DFT results

Calculations on Mn at the Au position (MnAu) in AuIn2 in Fm-3m (site fraction 1/8) with hybrid DFT (HSE06) (remark: doubtful: a missing or small moment may come from starting with too little spin, or none) yield a mean density of states in a window of roughly ±0.4 eV centred on EF of 0.345 states/eV per atom.